DFT results

L12 TaCo3 (space group Pm-3m), Sb substituting for Ta, 1 in 8
functional: DFT-PBEsol
density of electronic states g(E) within roughly 0.4 eV on either side of the Fermi level: 1.128 states/eV per atom